{"formula": "thorium at the Σ3 (112)[1-10] symmetric tilt grain boundary in fcc iridium", "case": "1 solute atom per 0.72 nm²", "xc": "r2SCAN", "remark": "only its sign was checked against measurements", "change in ideal work of separation per segregant atom, Rice-Wang thermodynamic model, segregant remaining at its as-fractured site (negative if embrittling) [eV]": -2.39, "change in work of separation per unit area (solute left in its as-cleaved position) [J/m²]": -0.53}
{"formula": "cubic MgO (100) slab model (rock salt, Fm-3m, 8 cation layers, no substrate)", "case": "2×2 cell, with 2 × (O replaced by 2 F) on each face per 35 Å² cell", "xc": "r2SCAN+rVV10", "remark": "not checked against measurements; the k-mesh can miss a band edge", "depth of the bulk conduction band minimum below the mean vacuum level of the two faces [eV]": 0.76}
{"formula": "*CH3N(CH2)CH3 → *CH3N(CH)CH3 + *H over Co(0001)", "xc": "RPBE//rev-vdW-DF2", "remark": "not checked against measurements", "surface reaction energy ΔE, each adsorbate in its own cell [eV]": 0.02}
{"formula": "amorphous InGaZnO4 (a-InGaZnO4)", "case": "O atom (neighbours Ga at 1.80 Å (which has 4 O), Zn at 1.92 Å (4 O), Zn at 1.98 Å (5 O)), pristine, quenched model 8, 1 eV broadening, energies calibrated against the measured ZnO peak", "xc": "r2SCAN with half a core hole", "remark": "such values missed their lab check; a learned potential made the glass", "oxygen K-edge XAS onset (0.25 Mb cross-section threshold) [eV]": 531.97, "center of gravity of the O K-edge absorption from 528 to 548 eV [eV]": 539.27, "O K-edge XANES peak energy (peak 1 of 2) [eV]": 536.1, "O K-edge photoabsorption peak location (no. 2 of 2) [eV]": 541.8}